Calculated properties

When BeGaNS (Pca21) is calculated with Boltzmann equation in r2SCAN, the r2SCAN BTE coherent share of κ<sub>lat</sub> at 300 K is 0.29 %, the κ<sub>L</sub>,max/κ<sub>L</sub>,min at 300 K (r2SCAN, BTE) is 1.65, the minimum principal component of κ<sub>ph</sub>(300 K) from the BTE at the r²SCAN level is 33.74 W/m·K, the average frequency-normalised phonon linewidth at 300 K (Boltzmann transport, r2SCAN) is 0.33 %, the average lattice thermal conductivity at 300 K from the Boltzmann transport equation with r2SCAN is 45.09 W/m·K and the r2SCAN orientationally averaged lattice thermal conductivity κ<sub>lat</sub> for 20 nm grains at 300 K is 6.91 W/m·K.
When NiPtO<sub>3</sub> (R-3, no. 148) is calculated with Boltzmann equation in r2SCAN, the r2SCAN BTE coherent share of κ<sub>lat</sub> at 300 K is 0.62 % and the average frequency-normalised phonon linewidth at 300 K (Boltzmann transport, r2SCAN) is 0.74 %.
We ran Boltzmann equation in r2SCAN on NdZnPO (R-3m, no. 166) and found that its r2SCAN BTE coherent share of κ<sub>lat</sub> at 300 K is 1.45 %, its κ<sub>L</sub>,max/κ<sub>L</sub>,min at 300 K (r2SCAN, BTE) is 1.80, its minimum principal component of κ<sub>ph</sub>(300 K) from the BTE at the r²SCAN level is 6.23 W/m·K, its average frequency-normalised phonon linewidth at 300 K (Boltzmann transport, r2SCAN) is 1.83 %, its average lattice thermal conductivity at 300 K from the Boltzmann transport equation with r2SCAN is 9.55 W/m·K and its r2SCAN orientationally averaged lattice thermal conductivity κ<sub>lat</sub> for 20 nm grains at 300 K is 2.8 W/m·K.
We ran Boltzmann equation in r2SCAN+rVV10 on Mg<sub>3</sub>VS<sub>4</sub> (P6<sub>3</sub>/mmc, no. 194) and found that its r2SCAN BTE coherent share of κ<sub>lat</sub> at 300 K is 10.00 % and its average frequency-normalised phonon linewidth at 300 K (Boltzmann transport, r2SCAN) is 1.10 %.
When Ga<sub>2</sub>GeTe (I-42d, no. 122) is calculated with Boltzmann equation in r2SCAN+rVV10, the r2SCAN BTE coherent share of κ<sub>lat</sub> at 300 K is 1.45 %, the κ<sub>L</sub>,max/κ<sub>L</sub>,min at 300 K (r2SCAN, BTE) is 1.16, the minimum principal component of κ<sub>ph</sub>(300 K) from the BTE at the r²SCAN level is 9.56 W/m·K, the average frequency-normalised phonon linewidth at 300 K (Boltzmann transport, r2SCAN) is 0.90 % and the r²SCAN+rVV10 κ<sub>l</sub>,avg at T = 300 K is 10.6 W/m·K.
We ran Boltzmann equation in r2SCAN on BaLu<sub>2</sub>O<sub>4</sub> (Pnma, no. 62) and found that its r2SCAN BTE coherent share of κ<sub>lat</sub> at 300 K is 6.00 %, its κ<sub>L</sub>,max/κ<sub>L</sub>,min at 300 K (r2SCAN, BTE) is 2.34, its minimum principal component of κ<sub>ph</sub>(300 K) from the BTE at the r²SCAN level is 4.68 W/m·K, its average frequency-normalised phonon linewidth at 300 K (Boltzmann transport, r2SCAN) is 2.10 % and its average lattice thermal conductivity at 300 K (r2SCAN) is 6.97 W/m·K.
We ran Boltzmann equation in r2SCAN on Y<sub>4</sub>Al<sub>4</sub>O<sub>11</sub> (P1, no. 1) and found that its r2SCAN BTE coherent share of κ<sub>lat</sub> at 300 K is 7.34 %, its κ<sub>L</sub>,max/κ<sub>L</sub>,min at 300 K (r2SCAN, BTE) is 1.41, its r2SCAN phonon thermal conductivity κ<sub>ph</sub> in the direction of poorest heat conduction at 300 K is 7.40 W/m·K, its average frequency-normalised phonon linewidth at 300 K (Boltzmann transport, r2SCAN) is 1.70 % and its average lattice thermal conductivity at 300 K from the Boltzmann transport equation with r2SCAN is 9.09 W/m·K.
We ran Boltzmann equation in r2SCAN on ZnWN<sub>2</sub> (P6<sub>3</sub>/mmc, no. 194) and found that its r2SCAN BTE coherent share of κ<sub>lat</sub> at 300 K is 1.02 %, its κ<sub>L</sub>,max/κ<sub>L</sub>,min at 300 K (r2SCAN, BTE) is 3.22, its minimum principal component of κ<sub>ph</sub>(300 K) from the BTE at the r²SCAN level is 6.91 W/m·K, its average frequency-normalised phonon linewidth at 300 K (Boltzmann transport, r2SCAN) is 1.24 % and its average lattice thermal conductivity at 300 K from the Boltzmann transport equation with r2SCAN is 17.16 W/m·K.
When ZnGa<sub>2</sub>SnN<sub>4</sub> (Pc, no. 7) is calculated with Boltzmann equation in r2SCAN, the r2SCAN BTE coherent share of κ<sub>lat</sub> at 300 K is 0.20 %, the κ<sub>L</sub>,max/κ<sub>L</sub>,min at 300 K (r2SCAN, BTE) is 1.12, the minimum principal component of κ<sub>ph</sub>(300 K) from the BTE at the r²SCAN level is 59.75 W/m·K, the average frequency-normalised phonon linewidth at 300 K (Boltzmann transport, r2SCAN) is 0.37 % and the average lattice thermal conductivity at 300 K (r2SCAN) is 62.3 W/m·K.
When Zn<sub>2</sub>Sc<sub>2</sub>O<sub>5</sub> (R3m, no. 160) is calculated with Boltzmann equation in r2SCAN, the r2SCAN BTE coherent share of κ<sub>lat</sub> at 300 K is 3.43 %, the ratio of the largest to the smallest principal lattice thermal conductivity at 300 K calculated with r2SCAN is 1.5, the r2SCAN phonon thermal conductivity κ<sub>ph</sub> in the direction of poorest heat conduction at 300 K is 8.13 W/m·K, the r2SCAN average phonon linewidth-to-frequency ratio at 300 K is 2.6 % and the average lattice thermal conductivity at 300 K from the Boltzmann transport equation with r2SCAN is 10.57 W/m·K.
When Cu<sub>2</sub>BeGeS<sub>4</sub> (I-42m, no. 121) is calculated with Boltzmann equation in r2SCAN, the r2SCAN BTE coherent share of κ<sub>lat</sub> at 300 K is 1.61 %, the κ<sub>L</sub>,max/κ<sub>L</sub>,min at 300 K (r2SCAN, BTE) is 1.10, the minimum principal component of κ<sub>ph</sub>(300 K) from the BTE at the r²SCAN level is 8.62 W/m·K, the average frequency-normalised phonon linewidth at 300 K (Boltzmann transport, r2SCAN) is 2.06 % and the average lattice thermal conductivity at 300 K from the Boltzmann transport equation with r2SCAN is 9.20 W/m·K.
We ran Boltzmann equation in r2SCAN+rVV10 on CsGd<sub>2</sub>AgS<sub>4</sub> (Cmcm, no. 63) and found that its r2SCAN BTE coherent share of κ<sub>lat</sub> at 300 K is 5.56 % and its average frequency-normalised phonon linewidth at 300 K (Boltzmann transport, r2SCAN) is 2.43 %.
We ran Boltzmann equation in r2SCAN on V<sub>2</sub>CrMnSi (Cm, no. 8) and found that its r2SCAN BTE coherent share of κ<sub>lat</sub> at 300 K is 0.00 % and its average frequency-normalised phonon linewidth at 300 K (Boltzmann transport, r2SCAN) is 0.20 %.
When ScSbO<sub>4</sub> (P2/c, no. 13) is calculated with Boltzmann equation in r2SCAN, the r2SCAN BTE coherent share of κ<sub>lat</sub> at 300 K is 2.00 %, the κ<sub>L</sub>,max/κ<sub>L</sub>,min at 300 K (r2SCAN, BTE) is 1.24, the minimum principal component of κ<sub>ph</sub>(300 K) from the BTE at the r²SCAN level is 14.57 W/m·K, the average frequency-normalised phonon linewidth at 300 K (Boltzmann transport, r2SCAN) is 1.00 % and the average lattice thermal conductivity at 300 K from the Boltzmann transport equation with r2SCAN is 15.86 W/m·K.
When ZrSnTe<sub>3</sub> (R-3, no. 148) is calculated with Boltzmann equation in r2SCAN, the r2SCAN BTE coherent share of κ<sub>lat</sub> at 300 K is 32.46 %, the κ<sub>L</sub>,max/κ<sub>L</sub>,min at 300 K (r2SCAN, BTE) is 1.03, the minimum principal component of κ<sub>ph</sub>(300 K) from the BTE at the r²SCAN level is 0.63 W/m·K, the average frequency-normalised phonon linewidth at 300 K (Boltzmann transport, r2SCAN) is 6.79 % and the average lattice thermal conductivity at 300 K from the Boltzmann transport equation with r2SCAN is 0.64 W/m·K.
We ran Boltzmann equation in r2SCAN+rVV10 on SrAs (P-62m, no. 189) and found that its r2SCAN BTE coherent share of κ<sub>lat</sub> at 300 K is 4.71 %, its κ<sub>L</sub>,max/κ<sub>L</sub>,min at 300 K (r2SCAN, BTE) is 1.02, its minimum principal component of κ<sub>ph</sub>(300 K) from the BTE at the r²SCAN level is 4.42 W/m·K, its average frequency-normalised phonon linewidth at 300 K (Boltzmann transport, r2SCAN) is 1.26 %, its average lattice thermal conductivity at 300 K from the Boltzmann transport equation with r2SCAN is 4.45 W/m·K and its r²SCAN+rVV10 κ<sub>l</sub>,avg at T = 300 K and grain size d = 50 nm is 2.7 W/m·K.
We ran Boltzmann equation in r2SCAN on AgGaSnSiP<sub>4</sub> (P-42c, no. 112) and found that its r2SCAN BTE coherent share of κ<sub>lat</sub> at 300 K is 0.58 %, its κ<sub>L</sub>,max/κ<sub>L</sub>,min at 300 K (r2SCAN, BTE) is 1.17, its minimum principal component of κ<sub>ph</sub>(300 K) from the BTE at the r²SCAN level is 13.15 W/m·K, its average frequency-normalised phonon linewidth at 300 K (Boltzmann transport, r2SCAN) is 0.82 %, its average lattice thermal conductivity at 300 K from the Boltzmann transport equation with r2SCAN is 14.60 W/m·K and its r2SCAN orientationally averaged lattice thermal conductivity κ<sub>lat</sub> for 50 nm grains at 300 K is 3.2 W/m·K.
We ran Boltzmann equation in r2SCAN+rVV10 on TmCuZnS3 (R3m) and found that its r2SCAN BTE coherent share of κ<sub>lat</sub> at 300 K is 2.61 %, its κ<sub>L</sub>,max/κ<sub>L</sub>,min at 300 K (r2SCAN, BTE) is 1.72, its minimum principal component of κ<sub>ph</sub>(300 K) from the BTE at the r²SCAN level is 4.12 W/m·K, its average frequency-normalised phonon linewidth at 300 K (Boltzmann transport, r2SCAN) is 2.31 % and its r²SCAN+rVV10 κ<sub>l</sub>,avg at T = 300 K is 6.1 W/m·K.
We ran Boltzmann equation in r2SCAN+rVV10 on AgZnInTe3 (Cm) and found that its r2SCAN BTE coherent share of κ<sub>lat</sub> at 300 K is 3.00 %, its κ<sub>L</sub>,max/κ<sub>L</sub>,min at 300 K (r2SCAN, BTE) is 1.26, its minimum principal component of κ<sub>ph</sub>(300 K) from the BTE at the r²SCAN level is 2.12 W/m·K, its average frequency-normalised phonon linewidth at 300 K (Boltzmann transport, r2SCAN) is 2.90 % and its r²SCAN+rVV10 κ<sub>l</sub>,avg at T = 300 K is 2.3 W/m·K.
We ran Boltzmann equation in r2SCAN on Na<sub>2</sub>AuP (C2/c, no. 15) and found that its r2SCAN BTE coherent share of κ<sub>lat</sub> at 300 K is 7.00 %, its κ<sub>L</sub>,max/κ<sub>L</sub>,min at 300 K (r2SCAN, BTE) is 2.00, its minimum principal component of κ<sub>ph</sub>(300 K) from the BTE at the r²SCAN level is 1.34 W/m·K, its average frequency-normalised phonon linewidth at 300 K (Boltzmann transport, r2SCAN) is 4.10 % and its average lattice thermal conductivity at 300 K from the Boltzmann transport equation with r2SCAN is 1.90 W/m·K.
We ran Boltzmann equation in r2SCAN on Al<sub>4</sub>CO<sub>4</sub> (Cmc2<sub>1</sub>, no. 36) and found that its r2SCAN BTE coherent share of κ<sub>lat</sub> at 300 K is 0.55 %, its ratio of the largest to the smallest principal lattice thermal conductivity at 300 K calculated with r2SCAN is 1.6, its r2SCAN phonon thermal conductivity κ<sub>ph</sub> in the direction of poorest heat conduction at 300 K is 37.1 W/m·K, its r2SCAN average phonon linewidth-to-frequency ratio at 300 K is 0.4 % and its average lattice thermal conductivity at 300 K from the Boltzmann transport equation with r2SCAN is 47.73 W/m·K.
We ran Boltzmann equation in r2SCAN+rVV10 on rhombohedral Sb<sub>2</sub>Te<sub>3</sub> (R-3m, no. 166) and found that its r2SCAN BTE coherent share of κ<sub>lat</sub> at 300 K is 9.66 %, its κ<sub>L</sub>,max/κ<sub>L</sub>,min at 300 K (r2SCAN, BTE) is 2.87, its minimum principal component of κ<sub>ph</sub>(300 K) from the BTE at the r²SCAN level is 0.72 W/m·K, its average frequency-normalised phonon linewidth at 300 K (Boltzmann transport, r2SCAN) is 3.21 % and its average lattice thermal conductivity at 300 K from the Boltzmann transport equation with r2SCAN is 1.61 W/m·K. As measured, it has a thermal conductivity of 0.024 W/(cm K) (298 K, lattice part).
We ran Boltzmann equation in r2SCAN on SrCaZnP<sub>2</sub> (Cmc2<sub>1</sub>, no. 36) and found that its r2SCAN BTE coherent share of κ<sub>lat</sub> at 300 K is 5.57 %, its κ<sub>L</sub>,max/κ<sub>L</sub>,min at 300 K (r2SCAN, BTE) is 3.94, its minimum principal component of κ<sub>ph</sub>(300 K) from the BTE at the r²SCAN level is 1.05 W/m·K, its average frequency-normalised phonon linewidth at 300 K (Boltzmann transport, r2SCAN) is 1.97 %, its average lattice thermal conductivity at 300 K from the Boltzmann transport equation with r2SCAN is 2.39 W/m·K and its r2SCAN orientationally averaged lattice thermal conductivity κ<sub>lat</sub> for 50 nm grains at 300 K is 1.6 W/m·K.
We ran Boltzmann equation in r2SCAN+rVV10 on LiY<sub>3</sub>MgAs<sub>4</sub> (R3m, no. 160) and found that its r2SCAN BTE coherent share of κ<sub>lat</sub> at 300 K is 2.56 % and its average frequency-normalised phonon linewidth at 300 K (Boltzmann transport, r2SCAN) is 0.67 %.
We ran Boltzmann equation in r2SCAN on ordered Hf<sub>0.75</sub>Zr<sub>0.25</sub>O<sub>2</sub> (I-42m, no. 121) and found that its r2SCAN BTE coherent share of κ<sub>lat</sub> at 300 K is 26.00 %, its κ<sub>L</sub>,max/κ<sub>L</sub>,min at 300 K (r2SCAN, BTE) is 1.14, its minimum principal component of κ<sub>ph</sub>(300 K) from the BTE at the r²SCAN level is 2.87 W/m·K, its average frequency-normalised phonon linewidth at 300 K (Boltzmann transport, r2SCAN) is 7.30 % and its average lattice thermal conductivity at 300 K (r2SCAN) is 3.1 W/m·K.
When Mg3CdSe4 (P-43m) is calculated with Boltzmann equation in r2SCAN+rVV10, the r2SCAN BTE coherent share of κ<sub>lat</sub> at 300 K is 1.50 %, the κ<sub>L</sub>,max/κ<sub>L</sub>,min at 300 K (r2SCAN, BTE) is 1.00, the minimum principal component of κ<sub>ph</sub>(300 K) from the BTE at the r²SCAN level is 8.50 W/m·K, the average frequency-normalised phonon linewidth at 300 K (Boltzmann transport, r2SCAN) is 0.84 % and the r²SCAN+rVV10 κ<sub>l</sub>,avg at T = 300 K is 8.5 W/m·K.
When orthorhombic perovskite SmScO<sub>3</sub> is calculated with Boltzmann equation in r2SCAN, the r2SCAN BTE coherent share of κ<sub>lat</sub> at 300 K is 10.00 %, the κ<sub>L</sub>,max/κ<sub>L</sub>,min at 300 K (r2SCAN, BTE) is 1.19, the minimum principal component of κ<sub>ph</sub>(300 K) from the BTE at the r²SCAN level is 4.15 W/m·K, the average frequency-normalised phonon linewidth at 300 K (Boltzmann transport, r2SCAN) is 2.60 % and the average lattice thermal conductivity at 300 K (r2SCAN) is 4.52 W/m·K.
We ran Boltzmann equation in r2SCAN on La6MoO12 (R-3) and found that its r2SCAN BTE coherent share of κ<sub>lat</sub> at 300 K is 14.02 %, its κ<sub>L</sub>,max/κ<sub>L</sub>,min at 300 K (r2SCAN, BTE) is 1.31, its minimum principal component of κ<sub>ph</sub>(300 K) from the BTE at the r²SCAN level is 2.81 W/m·K, its average frequency-normalised phonon linewidth at 300 K (Boltzmann transport, r2SCAN) is 3.29 % and its average lattice thermal conductivity at 300 K from the Boltzmann transport equation with r2SCAN is 3.11 W/m·K.
We ran Boltzmann equation in r2SCAN+rVV10 on AgAuSiSe<sub>3</sub> (Cc, no. 9) and found that its r2SCAN BTE coherent share of κ<sub>lat</sub> at 300 K is 31.09 %, its κ<sub>L</sub>,max/κ<sub>L</sub>,min at 300 K (r2SCAN, BTE) is 1.42, its minimum principal component of κ<sub>ph</sub>(300 K) from the BTE at the r²SCAN level is 0.41 W/m·K, its average frequency-normalised phonon linewidth at 300 K (Boltzmann transport, r2SCAN) is 6.73 % and its average lattice thermal conductivity at 300 K from the Boltzmann transport equation with r2SCAN is 0.49 W/m·K.
When AuSbTe (P-1, no. 2) is calculated with Boltzmann equation in r2SCAN+rVV10, the r2SCAN BTE coherent share of κ<sub>lat</sub> at 300 K is 1.68 % and the average frequency-normalised phonon linewidth at 300 K (Boltzmann transport, r2SCAN) is 1.26 %.
We ran Boltzmann equation in r2SCAN+rVV10 on Mg2HgZn2Se5 (I-4m2) and found that its r2SCAN BTE coherent share of κ<sub>lat</sub> at 300 K is 4.34 %, its κ<sub>L</sub>,max/κ<sub>L</sub>,min at 300 K (r2SCAN, BTE) is 3.38, its minimum principal component of κ<sub>ph</sub>(300 K) from the BTE at the r²SCAN level is 0.96 W/m·K, its average frequency-normalised phonon linewidth at 300 K (Boltzmann transport, r2SCAN) is 2.77 % and its r²SCAN+rVV10 κ<sub>l</sub>,avg at T = 300 K is 2.5 W/m·K.
When lizardite-1T (Mg<sub>3</sub>Si<sub>2</sub>O<sub>5</sub>(OH)<sub>4</sub>) is calculated with Boltzmann equation in r2SCAN+rVV10, the r2SCAN BTE coherent share of κ<sub>lat</sub> at 300 K is 7.00 %, the κ<sub>L</sub>,max/κ<sub>L</sub>,min at 300 K (r2SCAN, BTE) is 5.18, the minimum principal component of κ<sub>ph</sub>(300 K) from the BTE at the r²SCAN level is 3.90 W/m·K, the average frequency-normalised phonon linewidth at 300 K (Boltzmann transport, r2SCAN) is 7.10 % and the r²SCAN+rVV10 κ<sub>l</sub>,avg at T = 300 K is 14.78 W/m·K. As measured, Mg3Si2O5(OH)4 (P31m) has a thermal conductivity of 2.33 W/(m K) (lizardite, 298 K).